Simulation summary

formula  symmetry  case  method  result
Bi2CdS4  R-3m  +1.5% uniaxial strain along [1-100]  MACE-MPA-0+D3(BJ) (machine-learned potential)  total energy per atom referenced to zero strain 1.104 meV per atom; σ_uniaxial (tensile > 0) 0.981 GPa
KZrTe2  R3m  -  PBEsol  elastic tensor component C13 26.46 GPa; elastic tensor component C33 67.82 GPa; elastic tensor component C44 24.11 GPa; νH 0.264; vL (polycrystal) 3.540 km/s; aggregate shear-wave velocity VS 2.003 km/s